* Ag2Zn2InGaS6 (P1): DFT-LDA mixing enthalpy with respect to Cm AgZnGaS₃ and Cm AgZnInS₃ 2.050 meV per atom